According to MS1, the monoclinic O4 Sc1 V1 (010) surface (space group P2/c) (10.4 Å film) has an electron affinity of 5.1 eV.
According to SCAN, the rhombohedral Br1 F6 Rb1 (112̄0) surface (space group R3̄m) (11.7 Å film) has an electron affinity of 4.2 eV.
At the DFT-PBEsol level, the rhombohedral Cu1 Hf1 N1 S1 (112̄0) surface (space group R3̄m) (9.0 Å film) shows an electron affinity of 4.2 eV.
At the DFT-HSE06 level, the orthorhombic Al2 Co1 O8 Te1 (100) surface (space group Cmmm) (9.2 Å film) (remark: doubtful) shows an electron affinity of 6.6 eV.
According to BEEF-vdW, the tetragonal Cu2 Ge1 Mg1 Se4 (100) surface (space group I4̄2m) (14.3 Å film) has an electron affinity of 5.3 eV.
At the rVV10 level, a free-standing 2D crystal of monoclinic Ga3 In3 S1 Se5 (space group Cm) (2 layers) shows an electron affinity of 4.9 eV.
According to DFT-PBEsol, a (010)-cut slab of Be1 Hg4 Te5 (about 9 Å thick (on the ordered crystal's own axes)) has an electron affinity of 4.1 eV.
At the r2SCAN+rVV10+SOC level, a free-standing 2D crystal of monoclinic Bi1 In3 Sb2 Te9 (space group Cm) (2 layers) (remark: doubtful) shows an electron affinity of 5.0 eV.
According to vdW-DF-cx, the monoclinic As2 K1 (110) surface (space group C2/m) (13.7 Å film) has an electron affinity of 3.0 eV.
According to DFT-r2SCAN, the monoclinic Ba4 Bi2 S1 (100) surface (space group C2/m) (12.3 Å film) has an electron affinity of 1.8 eV.
According to vdW-DF2, the orthorhombic ordered Cd₀.₂Hg₀.₄Zn₀.₄Se (100) surface (space group Imm2) (8.3 Å film) has an electron affinity of 4.4 eV.
At the DFT-r2SCAN level, the monoclinic Si (100) surface (space group C2/m) (12.0 Å film, hydrogen-capped) shows an electron affinity of 3.6 eV.
According to DFT-PBEsol, the tetragonal Pb1 S1 Se2 Sn2 (110) surface (space group I4/mmm) (11.8 Å film) has an electron affinity of 3.6 eV.
At the r2SCAN+D3(BJ)-ATM level, the orthorhombic Be1 S3 Zn2 (010) surface (space group Imm2) (11.0 Å film) shows an electron affinity of 2.8 eV.
At the DFT-HSE06 level, a free-standing 2D crystal of trigonal Mo1 Pt1 S6 Sn1 (space group P312) (3 layers) shows an electron affinity of 5.6 eV.
At the TASK level, a (010)-cut slab of Bi1 Fr1 Na2 (about 8 Å thick (on the ordered crystal's own axes)) shows an electron affinity of 0.8 eV.